Computed values

rev-vdW-DF2 predicts that CH2CHCHCH2 on Ir(100) (cell cross-section 1.19 nm^2) has an E_ads per adsorbate at 0.8 nm⁻² (average, negative = bound) of -3.05 eV, an E_ads per adsorbate at 1.7 nm⁻² (average, negative = bound) of -3.02 eV, an E_ads per adsorbate at 2.5 nm⁻² (average, negative = bound) of -2.92 eV and an E_ads per adsorbate at 3.4 nm⁻² (average, negative = bound) of -2.85 eV.